| formula | symmetry | case | theory | remark | result |
|---|---|---|---|---|---|
| NbCoAs(010) | Pnma | film 3.7 angstroms in thickness | DFT-PBEsol | - | work function φ 4.38 eV |
| Nb$_2$W$_2$S$_7$Te | P3m1 | neutral oxygen interstitial defect (O$_\text{i}$), simulation box of 36 atoms | r2SCAN+D3(BJ) | doubtful: the cells may differ in a second way, such as a distortion that only some of them made, so their differences needn't come from the stated change | maximum change in position of a host atom 1.473 angstrom |
| Zr$_3$VNi$_8$Ga$_4$ | Pm$\bar{3}$m | - | DFT-r2SCAN | - | mean atomic volume 13.4 Å^3/atom |
| V2W3N5 | P-6m2 | - | r2SCAN+D3(BJ) | - | density of states within about 0.4 eV of the Fermi energy 0.376 states/eV per atom |
| Y$_6$P$_3$TeSe$_2$ | P$\bar{1}$ | sulfur substitutional on selenium (S$_\text{Se}$), site fraction 1/6 | r2SCAN+SOC | - | density of states within about 0.4 eV of the Fermi energy 0.319 states/eV per atom |
| Sc$_4$RhGa$_3$(110) | P4/mmm | film 4.7 angstroms in thickness | DFT-r2SCAN | - | density of states within about 0.2 eV of the Fermi energy 0.990 states/eV per atom |
| YMnGe | Pnma | iron substitutional on manganese (Fe$_\text{Mn}$), site fraction 1/8 | DFT-HSE06 | doubtful: it includes the strain energy of another functional's geometry | substitution energy E$_{sub}$ 0.22 eV |
| MgCoCrS4 | Imma | Bi substituting for S (next to 2 Co, 1 Cr and 1 Mg), 1 in 16 | DFT-PBEsol | doubtful: the moment doesn't fit the electron count, so bands are partly filled on this k-mesh | total magnetic moment per cell 12 μB; largest on-site spin moment 2.729 μB |
| InSeF | C2/m | two-dimensional structure, 1-layer slab | HSE06+D3 | - | mean nearest-neighbour distance 2.275 angstrom; vertical distance between the top and bottom atoms 3.490 angstrom; unit-cell edge length a 3.899 angstrom; b-axis lattice constant 5.849 angstrom |
| V$_2$CoNi$_2$Si$_4$ | I4mm | - | DFT-HSE06 | - | density of states within about 0.2 eV of the Fermi energy 0.339 states/eV per atom |
| Rb2KCu3As2 | R-3m | neutral Rb vacancy, 32-atom cell, from the pure elements | DFT-r2SCAN | - | E$_f$ 1.43 eV |
| SrZrPd$_2$ | P4/mmm | neutral strontium-site vacancy (V$_\text{Sr}$), simulation box of 32 atoms | DFT-r2SCAN | - | density of states within about 0.4 eV of the Fermi energy 0.577 states/eV per atom |
| Ta2CuAl5 | P4/mmm | neutral Cu-on-Ta antisite (next to 8 Al and 4 Cu), 32-atom cell, from the pure elements | r2SCAN+SOC | doubtful: it includes the strain energy of another functional's geometry | E$_f$ 0.46 eV |
| RuAgSn$_4$ | Fmmm | - | DFT-r2SCAN | - | unit-cell edge length a 9.459 angstrom; b-axis lattice constant 9.478 angstrom; c-axis length 11.46 angstrom |
| TiVSn(001) | I4/mmm | film 21.4 angstroms in thickness | SCAN+rVV10 | - | work function φ 4.22 eV |
| SrNiCuSi | R3m | - | DFT-PBEsol | - | incompressibility 78 GPa |